First-principles data

DFT-r2SCAN gives CuPdP2O7 in C2/c a mean on site force constant (Cu) of 214 N/m, a mean on site force constant (Pd) of 334 N/m, a mean on site force constant (P) of 972 N/m and a mean on site force constant (O) of 372 N/m. DFT-r2SCAN predicts that trigonal AgPt2Se3 in P-3m1 has a mean on site force constant (Ag) of 48 N/m, a mean on site force constant (Pt) of 240 N/m and a mean on site force constant (Se) of 156 N/m.